Simulation summary

With r²SCAN, we obtain for the neutral O interstitial (O_{i}) in In2GaN3 (Cc, no. 9) (36 atoms/cell) a largest shift of a host atom of 0.592 Å.
Calculations on the neutral O interstitial (O_{i}) in WSi4C5 (R3m, no. 160) (40 atoms/cell) with r²SCAN yield a largest shift of a host atom of 0.679 Å.
Calculations on the neutral H interstitial (H_{i}) in Ni3Au4 (I4/mmm, no. 139) (35 atoms/cell) with r²SCAN (remark: doubtful) yield a largest shift of a host atom of 0.092 Å.
With r²SCAN, we obtain for a neutral H interstitial in CrCo2Ga (P4/mmm) (32-atom cell) a largest shift of a host atom of 0.060 Å.
With r²SCAN, we obtain for a neutral F interstitial in Rb2KPdF6 (I4/m) (30-atom cell) a largest shift of a host atom of 0.844 Å.
Calculations on the neutral F interstitial (F_{i}) in W6PCl17 (Imm2, no. 44) (24 atoms/cell) with r2SCAN+rVV10 yield a largest shift of a host atom of 1.021 Å.
With r²SCAN, we obtain for the neutral H interstitial (H_{i}) in Rb2NaScBr6 (I4/m, no. 87) (30 atoms/cell) a largest shift of a host atom of 0.237 Å.
Calculations on a neutral H interstitial in SrGe2O5 (P-1) (48-atom cell) with r²SCAN yield a largest shift of a host atom of 0.159 Å.
With r²SCAN, we obtain for the neutral Cu interstitial (Cu_{i}) in Ge2Si5C5Sn2 (R3m, no. 160) (42 atoms/cell) a largest shift of a host atom of 2.430 Å.
Calculations on neutral interstitial Sn (Sn_{i}) in Sn2Se3 (tin sesquiselenide) (R-3m, no. 166) (35 atoms/cell) with r2SCAN+D3(BJ) yield a largest shift of a host atom of 0.394 Å.
Calculations on neutral interstitial Zn (Zn_{i}) in MgZn5S5Te (P3m1, no. 156) (48 atoms/cell) with r²SCAN yield a largest shift of a host atom of 0.382 Å.
With r²SCAN, we obtain for neutral interstitial Hf (Hf_{i}) in Hf5In3 (P6_3/mcm, no. 193) (32 atoms/cell) a largest shift of a host atom of 1.880 Å.
Calculations on neutral interstitial Cu (Cu_{i}) in NbCuSe2 (P6_3mc, no. 186) (32 atoms/cell) with r²SCAN yield a largest shift of a host atom of 0.166 Å.
With r²SCAN, we obtain for a neutral Rb interstitial in Rb2NiBr4Cl2 (I4/mmm) (36-atom cell) a largest shift of a host atom of 1.252 Å.
Calculations on neutral interstitial O (O_{i}) in Ba2TiRuO6 (I4/mmm, no. 139) (30 atoms/cell) with r²SCAN yield a largest shift of a host atom of 0.478 Å.
Calculations on neutral interstitial In (In_{i}) in InGa2P3 (C2, no. 5) (36 atoms/cell) with r²SCAN yield a largest shift of a host atom of 2.627 Å.